Calculated properties

| Compound | Symmetry | Case | Theory | Remark | Electron effective mass [m_e] |
|---|---|---|---|---|---|
| α-Bi2SeO5 | Aem2 | - | rVV10 | - | 0.63 |
| rhombohedral Pb1 Te2 Zn1 | R3m | - | DFT-LDA | - | 0.27 |
| monoclinic Ba2 Bi2 O7 | C2/m | - | vdW-DF-cx | - | 0.57 |
| C8H26Al2N4 | P-1 | - | rVV10 | doubtful: the cell isn't fully relaxed | 1.15 |
| CaC2 | P-1 | - | r2SCAN+rVV10 | doubtful | 0.44 |
| rhombohedral ordered CdHf$_{0.5}$Ti$_{0.5}$O$_{3}$ | R3 | +3% strain applied along the [0001] axis | N12 | - | 1.08 |
| monoclinic Br4 Cl2 K1 Li1 Te1 | C2 | - | MGGAC | - | 1.20 |
| orthorhombic Al1 B2 Ga2 N5 | Imm2 | shear strain of +3.6% between the [010] and [001] directions | DFT-LDA | doubtful | 0.45 |
| orthorhombic ordered Sn$_{0.5}$Si$_{0.5}$O$_{2}$ | Cmmm | - | WC | - | 0.27 |
| AgAlSe2O8 | C2/m | at 6 GPa | DFT (r2SCAN) | - | 0.47 |
| tetragonal Ge1 Mg1 Na2 S4 | I$\bar{4}$2m | - | DFT (PBEsol) | - | 0.56 |
| rhombohedral Na4 Sb2 Zn1 | R$\bar{3}$m | - | DFT (r2SCAN) | - | 0.19 |
| rhombohedral Cd1 Pb4 S4 Se1 | R3m | +2.25% strain along the [11$\bar{2}$0] axis, no transverse cell relaxation | DFT (r2SCAN) | doubtful | 0.19 |
| monoclinic aluminum orthoniobate | - | -0.8% strain applied along the [010] axis | DFT (PBEsol) | doubtful | 1.30 |
| orthorhombic Ge2 Pt3 Si1 Ti3 | Imm2 | - | DFT (r2SCAN) | doubtful | 0.57 |
| monoclinic Bi1 Ga1 O8 Ta2 | Cm | - | mBJ | doubtful | 4.38 |